DFT results

formula	symmetry	case	theory	remark	excess energy of the relaxed damaged cell over the undamaged cell [eV]
N$_{4}$Si$_{3}$	-	N recoil, β-Si$_{3}$N$_{4}$ structure, PKA off the threefold axes with 3 Si neighbors, 182-atom supercell, 0 K, recoil toward one neighbor at ~3° to that bond axis, 3° from the direction to a bonded neighbor, 90° from the c axis, impact parameter 0.1 Å with the Si atom 1.7 Å ahead, single trajectory, PKA energy 46.9 eV	PBEsol on r2SCAN geometries	not checked against measurements	9.32
cubic ordered Si$_{0.5}$Ge$_{0.5}$	F$\bar{4}$3m	Ge recoil, one 24.8 eV recoil event along [0.75 0.4 1] in a 144-atom cell at 0 K, 4-fold coordinated by Si, launched 54° from the vector to a bonded neighbour, initial line of flight passing 1.3 Å from the Ge atom 3.7 Å ahead	RPBE on r2SCAN geometries	not checked against measurements; may depend on the cell's size, as an interstitial ended nearer an image of its vacancy	5.30